Simulation summary

La2PdSi3 (space group Pmm2), +2% biaxial strain in the (001) plane
functional: PET-MAD-S 1.6 (machine-learned potential)
lowest optical phonon at the zone centre (negative if imaginary): 73.95 cm⁻¹

CaMgZnAl (space group F-43m), at 1.5 GPa
functional: DFT (LDA)
lowest optical phonon at the zone centre (negative if imaginary): 125.0 cm⁻¹

In6As5N (space group P31m)
functional: BEEF-vdW
lowest optical phonon at the zone centre (negative if imaginary): 43.70 cm⁻¹

InGa3P3Bi (space group R3m)
functional: DFT-PBEsol
lowest optical phonon at the zone centre (negative if imaginary): 13.23 cm⁻¹